formula & space group & system & theory & computed largest E$_g$ near the Fermi energy [eV] & computed HOMO-LUMO gap [eV] \\
\hline
Ga$_8$N$_7$P & Cm & neutral vacancy on the N sublattice (site 2 of 5), 32-atom simulation cell & HSE & 0.912 & 0.000 \\
SnSi$_5$Ge$_6$ & P2 & P at the Ge position (next to 3 Si and 1 Sn), site fraction 1/12 & HSE & 0.672 & 0.000 \\